## amorphous GaLaO3/GaN interface
dielectric-dependent PBE0 results
remark: a learned potential made the glass
computed insulator gap: 5.28 eV

## amorphous Sc0.8Al0.2O0.91N0.39/4H-SiC interface
dielectric-dependent PBE0 results
remark: a learned potential made the glass
computed insulator gap: 4.34 eV

## amorphous Si0.8Sc0.2O1.16N0.5/4H-SiC interface
dielectric-dependent PBE0 results
remark: a learned potential made the glass
computed insulator gap: 6.38 eV

## amorphous SiZrO4 on 4H-SiC
dielectric-dependent PBE0 results
remark: a learned potential made the glass
computed insulator gap: 7.31 eV

## amorphous Al0.6Y0.4O0.91N0.39/4H-SiC interface
dielectric-dependent PBE0 results
remark: a learned potential made the glass
computed insulator gap: 4.67 eV

## amorphous Al0.7Si0.3N1.1/4H-SiC interface
dielectric-dependent PBE0 results
remark: a learned potential made the glass
computed insulator gap: 4.21 eV

## amorphous LaLuO3/4H-SiC interface
dielectric-dependent PBE0 results
remark: a learned potential made the glass
computed insulator gap: 5.33 eV

## amorphous Si2Ta2O9/GaN interface
dielectric-dependent PBE0 results
remark: a learned potential made the glass
computed insulator gap: 6.76 eV